DFT results

## aqueous [MnF2(OH)(H2O)]⁻, distorted tetrahedral, sextet
ωB97M-V/SMD//B3LYP-D4 with no outer waters results
Wiberg bond order of the Mn–F bond: 0.27
Mn–OH Wiberg bond index: 0.34
Mn–O(H2O) WBI: 0.14